Computed values

compound	symmetry	system	method	remark	result
ordered Ge0.5Si0.5O2	Cmmm	-	r²SCAN	-	computed largest eigenvalue gap in the neighborhood of the Fermi level 3.421 eV; computed energy gap between occupied and unoccupied states 3.421 eV
ordered In0.2Ga0.4Al0.4As	R3m	point defect Ge(As) (next to 4 Al), 20% Ge	GGA-PBE	doubtful	total spin moment m_s of the cell 0.156 μB; largest single-site spin moment (m_max) 0.049 μB